Q: What does r²SCAN+U give for monoclinic potassium nickel fluoride (K<sub>2</sub>Ni<sub>3</sub>F<sub>8</sub>) (space group C2/m) (remark: the magnetic order is undecided)?
A: The magnetization M is 0.46 μB/atom.

Q: What does the study of a defect (r²SCAN, against HSE06's band edges, with one trapped carrier's self-interaction removed) give for the point defect Ti<sub>V</sub> in triclinic barium vanadium oxide (BaV<sub>8</sub>O<sub>21</sub>) (space group P-1)?
A: The defect formation energy at mid-gap under the most favorable growth conditions is 1.55 eV.

Task: estimate the HSE06+D3 result for tetragonal CuInSiTe<sub>4</sub> (space group I-4).
Answer: theoretical lowest direct bandgap 1.75 eV, theoretical E<sub>g</sub> (with SOC) 1.22 eV, volumetric mass density 5.96 g cm⁻³ and energy relative to competing phases 6 meV atom⁻¹

Q: What does r²SCAN+rVV10 give for monoclinic manganese molybdenum sulfide (MnMo<sub>2</sub>S<sub>4</sub>) (space group C2/m)?
A: The volumetric mass density is 5.28 g cm⁻³, the energy relative to competing phases is 24 meV atom⁻¹ and the energy of cohesion is 4.88 eV/atom.

Task: estimate the DFT-r2SCAN result for zabuyelite (CLi<sub>2</sub>O<sub>3</sub>).
Answer: volumetric mass density 2.11 g cm⁻³, energy relative to competing phases -231 meV atom⁻¹ and energy of cohesion 5.22 eV/atom
In experiments on it, the density is 2.11 g/cm³ (273 K).

Q: What does r²SCAN+rVV10 give for triclinic hafnium titanium oxide (Hf<sub>7</sub>TiO<sub>16</sub>) (space group P1)?
A: The volume is 10.9 A^3/atom.

Task: estimate the DFT-r2SCAN result for NbB (space group Fm-3m).
Answer: formation energy per atom -0.68 eV/atom

Task: estimate the DFT-r2SCAN result for Fe7Co (space group Im-3m).
Answer: largest site-resolved magnetic moment 2.82 μ_B, μ<sub>0M</sub> 2.55 T, magnitude of the spin polarization at the Fermi level 64 % and energetic preference for ferromagnetism over the lowest-lying alternative ordering 174 meV per magnetic atom

Q: What does the study of doping limits (r²SCAN, against HSE06's band edges) give for orthorhombic calcium hafnium titanium oxide (Ca<sub>4</sub>HfTiO<sub>8</sub>) (space group Pnnm)?
A: The p-type Fermi level limit above E<sub>v</sub> is 1.65 eV and the n-type doping limit below the conduction band minimum is 0.34 eV.

Task: estimate the the study of a defect (r²SCAN, against HSE06's band edges) result for the point defect Ag<sub>i</sub> in monoclinic PdSe<sub>2</sub>.
Answer: defect formation energy at mid-gap under the most favorable growth conditions 0.93 eV and formation energy of the interstitial with the Fermi level at midgap, referenced to the pure element 0.81 eV

Task: estimate the r²SCAN+rVV10 result for orthorhombic As<sub>4</sub>La<sub>5</sub>Se (space group Immm).
Answer: theoretical E<sub>gap</sub> 0.00 eV

Q: What does DFT-r2SCAN give for TiTaC2 (space group P-3m1)?
A: The formation energy per atom is -0.85 eV/atom.

Task: estimate the r²SCAN+D4 result for monoclinic As<sub>7</sub>BiS<sub>48</sub>Sb<sub>24</sub> (space group Cm).
Answer: volume 24.5 A^3/atom

Task: estimate the DFT-r2SCAN result for cubic sodium oxide (Na<sub>2</sub>O) (space group Fm-3m).
Answer: theoretical E<sub>gap</sub> 2.62 eV

Q: What does RPBE give for a (0001)-oriented surface of rhombohedral Rh<sub>3</sub>Pd<sub>2</sub> intermetallic (space group R-3m)?
A: The RPBE E<sub>ad</sub>(CO) is -1.17 eV, the RPBE E<sub>ad</sub>(COOH) is -0.26 eV and the ΔE_CO* − ΔE_COOH* calculated with RPBE is -0.91 eV.

Q: What does DFT-HSE06 give for tetragonal thallium gallium telluride (TlGaTe<sub>2</sub>) (space group I4/mcm)?
A: The theoretical lowest direct bandgap is 0.90 eV.